Calculated properties

* bare monoclinic HfO2(-111), reaction Hf(HCOO)2* + HCOOH(g) → Hf(HCOO)3* + H* (on O) at a top Hf atom (originally bonded to 6 O), 1.31 nm² cell: HSE06-D3(BJ)//r2SCAN+rVV10 (remark: not checked against measurements; a state may be metastable) reaction energy of the ligand's uptake -1.76 eV
* [Co(HO2)(H2O2)(O2)(H2O)3] (solvent: water), octahedral, quintet, ligand bound by 2 O and 1 OH, protonated at O ×2 and coordinated O; ligand, in any protonation state: peroxide: ωB97M-V/SMD//B3LYP-D4 with no outer waters (remark: a ligand is largely a radical, so the oxidation state is only formal) IAO charge on Co 1.38 e, net charge on the O2 ligand from IAO population analysis -0.78 e, net charge on the HO2 ligand from IAO population analysis -0.66 e, net charge on the H2O2 ligand from IAO population analysis -0.06 e, average IAO charge per water ligand 0.04 e, IAO partial charge of the most positively charged hydrogen atom 0.434 e
* bare non-crystalline InGaZnO4, surface Zn atom (bonded to H and 3 O; 1.6 Å below the adsorbate-free surface's top heavy atom) beside intact adsorbed SiH3(NiPr2), coverage 0.86 per nm²: PBEsol ΔSCF on r2SCAN+rVV10 geometries (remark: its lab check passed, but had no case like this; one small patch, and a learned potential made the glass; partly dissociated, with a bond stretched by over 18%; its calibration, in a metal, may not carry over; at best metastable, as a reacted form is lower; a bond of the surface opens) binding energy Eb of the zinc 2p3/2 level with respect to the vacuum level of the surface without adsorbates (calibrated to one measured line) 1027.13 eV
* VN (P-6m2), dissolved Al, rich limits set by the pure elements or spontaneous vacancies, ignoring other compounds: r2SCAN meta-GGA (remark: not checked against measurements; a structure wasn't relaxed in its final electronic state) V-rich equilibrium activation enthalpy of interstitial diffusion, with its most stable site as the zero of energy 8.35 eV, N-rich equilibrium activation enthalpy of interstitial diffusion, with its most stable site as the zero of energy 11.06 eV
* bilayer of a-Y2O3 on top of a-SiO2, Y atom (bonded to 6 O at 2.14 to 2.45 Å; 3.6 Å into the amorphous Y2O3 from the interface) in a stack: PBEsol ΔSCF on HSE06 geometries (remark: atoms' shifts narrowly missed their lab check; one small model of the interface) core-level shift (CLS) of Y 3d from its mean binding energy at interior sites of the amorphous Y2O3 0.23 eV, initial-state ΔBE(Y 3d) vs. mean line in the a-Y2O3 interior 0.22 eV, final-state screening component of the Y 3d XPS shift from the mean line in the bulk-like region of the amorphous Y2O3 0.01 eV
* amorphous indium gallium oxide with an atomic In:Ga ratio of 1:2, Ga atom (bonded to 4 O; 3.73 Å from the defect) at interstitial H (charge +1; as a hydroxyl; nearest metals Ga at 2.5 Å, Ga at 2.6 Å, In at 2.7 Å, Ga at 2.7 Å and In at 2.9 Å): r2SCAN meta-GGA (remark: not checked against measurements; a learned potential made the glass; includes a lasting rearrangement of the glass; without the cell's charged background, about 0.2 eV higher per unit of positive charge; with the core hole its sign may differ) initial-state Ga 1s core-level binding energy shift relative to the Ga average in the defect-free film 0.62 eV, initial-state ΔBE(Ga 1s) vs. the same atom without the defect 0.18 eV
* fluorine-terminated bixbyite-type In2O3(111) with a F surface density of 3.4 nm⁻², ligand transfer F* + Si(CH3)4 → CH3* + SiF(CH3)3, which hands CH3 to a top In atom (originally bonded to 3 O and 3 F), 1.78 nm² cell: HSE06-D3(BJ)//r2SCAN+rVV10 (remark: not checked against measurements) E_ads before reaction (negative = bound) -0.46 eV, energy change of reaction, separated reactants to products after desorption 0.29 eV, reaction energy to the adsorbed products, referenced to the separated reactants, excluding desorption -0.40 eV, desorption energy of the product molecule 0.70 eV
* α-cristobalite SiO2(101) with 4.9 single Si-OH groups per nm², reaction O-Hf(NEt2)3* → O-Hf(NHEt)(NEt2)2* + CH2=CH2 (alkene elimination; following O-H* + Hf(NEt2)4 → O-Hf(NEt2)3* + HNEt2; the grafted Hf is bonded to one O and one OH of the surface), 1.63 nm² cell: r2SCAN+rVV10 (remark: not checked against measurements) ΔE‡ (from an intermediate) 2.61 eV, barrier for the back reaction out of an intermediate 1.39 eV